DFT results

| Crystal | System | Theory | Remark | Result |
|---|---|---|---|---|
| a-Ta2O5 with a surface OH coverage of 4.7 per nm² | reaction O-H* + MoOF4 → O-MoOF3* + HF, 1.27 nm² supercell | ωB97M-V//r2SCAN+rVV10 | not checked against measurements; one patch of a glass that a learned potential made; the slab has a lower form | energy change of reaction from isolated reactants to adsorbed products -1.80 eV; overall energy change of reaction from isolated reactants to isolated products -1.15 eV; byproduct desorption energy, E_des 0.65 eV |
| RuF* → Ru* + F* on O-precovered Ru(0001) (11.8 O/nm²) | surface cell area 1.02 nm² | optB88-vdW//rev-vdW-DF2 | this method puts whole depositions too far uphill; the products may have a lower form, or attract | energy of reaction with all species adsorbed separately 1.08 eV |
| NCHCHN(ads) → CHCHN(ads) + N(ads) on NiAl(110) with mixed Al/Ni termination | - | rev-vdW-DF2 | not checked against measurements | energy of reaction with all species adsorbed separately 0.50 eV |
| the reaction SiHCl3* → SiCl3* + H* on Si-terminated C54-TiSi2(111) | - | r2SCAN+rVV10//rev-vdW-DF2 | not checked against measurements; an adsorbed state has a lower form, perhaps behind a barrier; a pose with a barely broken bond is lower | energy of reaction with all species adsorbed separately -0.66 eV |
| reaction of adsorbed C6H6 with adsorbed O to form adsorbed cyclic CCHCHCHCHCH and adsorbed OH on Rh(111) | - | rev-vdW-DF2 | not checked against measurements | energy of reaction with all species adsorbed separately 0.92 eV |
| amorphous SiO2 with 4.1 OH per nm² | reaction O-[C3H9Si]* + Mo(NMe2)4 → O-Mo(NMe2)3* + [C3H9Si]NMe2 (Mo(NMe2)4 = tetrakis(dimethylamido)molybdenum) at a full inhibitor layer of (dimethylamino)trimethylsilane (bound by SiMe3(NMe2) + H* → SiC3H9* + C2H7N; 2.8 per nm²), 1.45 nm² cell | optB88-vdW//r2SCAN+rVV10 | not checked against measurements; its electronic state is in doubt; one patch of a glass that a learned potential made; the slab has a lower form | energy change of reaction from isolated reactants to adsorbed products 1.02 eV |
| reaction SiOH* → OH* + Si* on Si-terminated hexagonal MoSi2(10-11) | - | rev-vdW-DF2 | not checked against measurements | energy of reaction with all species adsorbed separately -0.12 eV |
| amorphous Si3N4 with 4.3 NH2 and 4.3 NH per 100 Å² of surface | reaction [C5H7O2]* + MoOF4 → F* + [C5H7O2]MoOF3 at a full inhibitor layer of acetylacetone (enol) (bound by Hacac + NH2* → C5H7O2* + NH3; 3.4 per nm²), less one molecule per cell,, 1.16 nm² supercell | r2SCAN+rVV10 | not checked against measurements; its edge-sharing tetrahedra may be unusually reactive; one patch of a glass that a learned potential made; the slab has a lower form | energy change of reaction from isolated reactants to adsorbed products -0.52 eV; overall energy change of reaction from isolated reactants to isolated products -0.74 eV |
| MoO(C2H5)Cl2(ads) → MoO(C2H4)Cl2(ads) + H(ads) on the Mo(110) surface | - | rev-vdW-DF2 | this method puts whole depositions too far uphill | energy of reaction with all species adsorbed separately -0.72 eV |
| reaction Mo(N(CH3)2)2(NH3)* → Mo(N(CH3)2)(NH3)* + N(CH3)2* on Mo/N-terminated β-Mo2N(001) | - | optB88-vdW//rev-vdW-DF2 | this method puts whole depositions too far uphill | energy of reaction with all species adsorbed separately 0.77 eV |
| a-HfO2 with a surface OH coverage of 6.7 per nm² | reaction O-H* + Ti(NMe2)4 → O-Ti(NMe2)3* + HNMe2 (Ti(NMe2)4 = tetrakis(dimethylamido)titanium), 1.19 nm² supercell | rev-vdW-DF2//r2SCAN+rVV10 | not checked against measurements; one patch of a glass that a learned potential made; other bonds change too | energy change of reaction from isolated reactants to adsorbed products -2.19 eV; overall energy change of reaction from isolated reactants to isolated products -1.48 eV; byproduct desorption energy, E_des 0.71 eV |
| the reaction Cu(CH3N(CH3)CH2CH(CH2)O)(dmap)* → Cu(dmap)* + CH3N(CH3)CH2CH(CH2)O* on Al-terminated θ-CuAl2(001) | dmap: 1-dimethylamino-2-propoxide | r2SCAN+rVV10//rev-vdW-DF2 | this method puts whole depositions too far uphill; a bond is so stretched that an adsorbate may be little more than its pieces; the surface itself rearranges | energy of reaction with all species adsorbed separately -1.51 eV |
| reaction Ti(CH3CH(CH3)O)2* + H* → Ti(CH3CH(CH3)O)* + CH3CH(CH3)OH* on N/Ti-terminated TiN(100) | - | rev-vdW-DF2 | this method puts whole depositions too far uphill | energy of reaction with all species adsorbed separately 2.08 eV |
| a-Al2O3 with a surface OH coverage of 7.2 per nm² | reaction OH* + APTES → C9H22NO3Si* + H2O (APTES = (3-aminopropyl)triethoxysilane), 1.11 nm² supercell | rev-vdW-DF2//r2SCAN+rVV10 | not checked against measurements; one patch of a glass that a learned potential made; the slab has a lower form | energy change of reaction from isolated reactants to adsorbed products -1.32 eV; overall energy change of reaction from isolated reactants to isolated products -0.40 eV; byproduct desorption energy, E_des 0.92 eV |
| surface reaction Al(CH3CH(CH2)CH3)2Cl(ads) → Al(CH3CH(CH2)CH3)2(ads) + Cl(ads) on Al3Sc(111) with mixed Al/Sc termination | - | r2SCAN+rVV10//rev-vdW-DF2 | this method puts whole depositions too far uphill | energy of reaction with all species adsorbed separately -0.09 eV |
| decomposition of adsorbed CH2CH to adsorbed CH2 and adsorbed CH on Al/Rh-terminated RhAl(110) | - | RPBE//rev-vdW-DF2 | not checked against measurements | energy of reaction with all species adsorbed separately 1.16 eV |
| SiI2CH3* → SiICH3* + I* on Si-terminated TiSi(210) (b < c < a) | - | rev-vdW-DF2 | not checked against measurements | energy of reaction with all species adsorbed separately 0.03 eV |
| reaction SiHOCH(CH2N(CH3)2)(CH3)* → SiOCH(CH2N(CH3)2)(CH3)* + H* on Ni/Si-terminated NiSi(010) (axes b < a < c) | - | r2SCAN+rVV10//rev-vdW-DF2 | not checked against measurements | energy of reaction with all species adsorbed separately -0.28 eV |
| bare W(110) | reaction [C4H11O3Si]* + Mo(CO)6 → [C4H11O3Si]Mo(CO)5* + CO at a full inhibitor layer of butyltrihydroxysilane (bound by Si(nBu)(OH)3 → SiC4H11O3* + ½ H2; 5.4 per nm²), less one molecule per cell,, 1.48 nm² cell | r2SCAN+rVV10 | not checked against measurements; the reference layer relaxed to a lower form; the separated products may be too high | overall energy change of reaction from isolated reactants to isolated products 1.38 eV |
| clean GaAs(110) surface | etch step Cl2(g) → Cl (on 1 As) + Cl (on 1 Ga) (Cl2 breaking its Cl-Cl bond), 1.35 nm² surface cell | rev-vdW-DF2//r2SCAN+rVV10 | not checked against measurements | energy change from the separated reactants to the product -2.66 eV |
| dissociation of adsorbed SiClI2 into adsorbed SiClI and an adsorbed I atom on Si-terminated PtSi(011) (axes b < a < c) | - | optB88-vdW//rev-vdW-DF2 | not checked against measurements; a bond is so stretched that an adsorbate may be little more than its pieces | energy of reaction with all species adsorbed separately -0.21 eV |
| the reaction SiHCl2* → SiHCl* + Cl* on Si-terminated TaSi2(10-12) | - | optB88-vdW//rev-vdW-DF2 | not checked against measurements | energy of reaction with all species adsorbed separately -0.40 eV |
| bare Cu(111) | reaction [C4H9S]* + HfCl4 → Cl* + [C4H9S]HfCl3 at a full inhibitor layer of butanethiol (bound by BuSH → C4H9S* + ½ H2; 6.1 per nm²), less one molecule per cell,, 1.48 nm² cell | rev-vdW-DF2//r2SCAN+rVV10 | not checked against measurements; the separated products may be too high | overall energy change of reaction from isolated reactants to isolated products 0.79 eV |
| reaction Ti(cyclo[CCHCHCHCH])(CH3)2(Cp)* → Ti(CH3)2(Cp)* + cyclo[CCHCHCHCH]* on Al-terminated Al3Ti(110) | - | rev-vdW-DF2 | this method puts whole depositions too far uphill | energy of reaction with all species adsorbed separately 0.05 eV |